## Sr2ZnOsO6 in I4/m
r2SCAN results
volume per atom: 12 Å^3/atom

## Tl3CuCd2F9 in C2/m
r²SCAN+U results
Cd 4d electron count per atom (filled states): 9.9
normalized first moment of the occupied Cd 4d projected density of states about the VBM: -5.98 eV
F 2p electron count per atom (filled states): 5.7
normalized first moment of the occupied F 2p projected density of states about the VBM: -2.88 eV

## monoclinic Sr2LuNbO6 in P21/c
r2SCAN results
electron effective mass m*: 1.10 m_e

## monoclinic As4O5Cl2 in P21/c
r²SCAN+rVV10 results
As 4s electron count per atom (filled states): 1.5
normalized first moment of the occupied As 4s projected density of states about the VBM: -7.24 eV
As 4p electron count per atom (filled states): 1.7
normalized first moment of the occupied As 4p projected density of states about the VBM: -3.99 eV
O 2p electron count per atom (filled states): 4.9
normalized first moment of the occupied O 2p projected density of states about the VBM: -3.48 eV

## orthorhombic LaYCuSi3 in Fmmm
r2SCAN results
interband ε_2 at 3 eV: 14
interband ε_2 at 5 eV: 8.6

## monoclinic KMo2O2Cl7 in C2/c
r²SCAN+U+rVV10 results
absolute value of eQV_zz/h at the molybdenum nucleus: 6.22 MHz
highest nuclear quadrupole resonance frequency of molybdenum: 1.78 MHz
electric field gradient V_zz at O: -2.83 ×10²¹ V/m²
(V_xx − V_yy)/V_zz at the O site: 0.41
absolute value of eQV_zz/h at the oxygen nucleus: 1.75 MHz
highest nuclear quadrupole resonance frequency of oxygen: 0.509 MHz

## triclinic AcCuIrO5 in P-1
r2SCAN results
θ_CW: -151 K

## C10H12Cl2CuN4O2 in P-1
r²SCAN+rVV10 results
hole mass along an axis tilted 22° from [110]: 11 m_e
hole mass along an axis tilted 15° from [1−10]: 15 m_e

## orthorhombic RuIr2Ga3 in Cmmm, 99Ru Mössbauer parameters
r2SCAN results
isomeric shift of ruthenium referred to Ru metal: -0.64 mm/s

## hexagonal Mg10Zn3Ga3 in P-62m
r2SCAN results
unscreened free-electron (Drude) plasma energy: 4.80 eV
minimum unscreened ħω_p over polarizations: 4.65 eV
lowest volume plasmon energy E_p: 12.19 eV
−ε_1/ε_2 at 633 nm: 1.2
solar absorptivity of the opaque material: 18 %
T_vis of a 10 nm film: 15 %

## monoclinic RbSeO2Cl in P21/m
r²SCAN shifted to the HSE06 gap results
calculated onset energy in excess of the band gap E_g: 0.01 eV
direct absorption onset at α = 10 μm⁻¹: 3.14 eV
optical absorption coefficient for vertical transitions at a wavelength of 589 nm: 0.00 per μm
limiting efficiency of a 0.5-micrometre-thick solar cell based on the direct absorption spectrum: 3.5 %

## orthorhombic CaIrSn2 in Cmcm
r2SCAN results
mean interband ε″ (800–2500 nm): 22